First-principles data

CrPtS4 (space group P2/m) (+3% biaxial strain in the (100) plane, other dimensions held) was studied in HSE06, where its theoretical energy band gap equals 0.00 eV.
SnSi3C4 (space group P-43m, #215) (-3.6% uniaxial strain along [111], other dimensions held) was studied in GW (G0W0@PBE), where its theoretical energy band gap equals 2.28 eV.